KFeCl2F (P4/mmm) by r2SCAN+U => hole effective mass in the ab plane 4.6 m_0
K3CaMn2Br9 (P-3m1) by r2SCAN+U+rVV10 => splitting between the top valence band and the next same-spin band 0.00 eV
C12H18BrNO3 (P21) by r2SCAN+rVV10 => CBM effective mass 5.40 m_0
La2IrCu3Ga4 (P-4m2) by r²SCAN => volume-normalised absorption cross-section of a small spherical particle in water over 400–700 nm 23 μm²/μm³, volume-normalised absorption cross-section of a small spherical particle in water over 700–1350 nm 4.9 μm²/μm³
CaCo4As2 (P42/mnm) by r²SCAN => minimum Co–As interatomic distance 2.40 Å, minimum Ca–As interatomic distance 2.90 Å
TiNiAl2 (P4/mmm) by r²SCAN => Ti 3d orbital occupancy per atom 3.1, occupied Ti 3d band center relative to the Fermi level -1.69 eV, Ni 3d orbital occupancy per atom 8.8, occupied Ni 3d band center relative to the Fermi level -1.93 eV, Al 3p orbital occupancy per atom 2.4, occupied Al 3p band center relative to the Fermi level -3.39 eV
SrMoF5 (C2/c) by r2SCAN+U => shear elastic modulus 22.5 GPa, Young's modulus 60.7 GPa, Poisson's ratio (μ) 0.35, crystallographic density Dx 3.76 g/cc, bulk modulus B 66.9 GPa, universal elastic anisotropy index 10
C6H8N2O3S (P21/c) by r2SCAN + SOC => electronic band gap at the r2SCAN+SOC level 3.62 eV
Gd2Ru3Ge5 (Ibam) by r²SCAN => magnetic moment per atom 0.0 μB/atom
ZnGa6Al (C2/m) by r²SCAN => Al 3p orbital occupancy per atom 2.1, occupied Al 3p band center relative to the Fermi level -4.55 eV
La4TeSeS2 (P2/m) by r2SCAN+rVV10 => elastic tensor component C44 60.4 GPa, elastic tensor component C55 60.6 GPa, elastic tensor component C66 39.5 GPa, elastic tensor component C15 -28.6 GPa, elastic tensor component C25 28.7 GPa, elastic tensor component C35 0.3 GPa
YScZr2 (Amm2) by r²SCAN (remark: metallic, and in good metals electrons carry most of the heat) => Pugh's ratio B/G 1.62, vl 4.80 km s⁻¹, transverse sound velocity 2.79 km s⁻¹, average sound speed v_avg 3.10 km s⁻¹, θ_Debye 312 K, minimum lattice thermal conductivity 0.66 W/(m K)
Sr2MnTaO6 (P21/c) by r2SCAN+U => highest spin moment in any atom-centred sphere 3.31 Bohr magnetons, energy of the lowest competing magnetic order relative to the lowest altermagnetic order -2.6 meV per magnetic atom
Ag3BrF5 (C2/m) by r²SCAN => mean atomic volume 17 Å³/atom
LiCuU2O2Se2 (P-4m2) by r²SCAN => mean atomic volume 17 Å³/atom
VS2 (Fmm2) by r2SCAN+rVV10 => mean atoms-in-molecules (AIM) basin volume for V 8.8 Å3, mean atoms-in-molecules (AIM) basin volume for S 22.4 Å3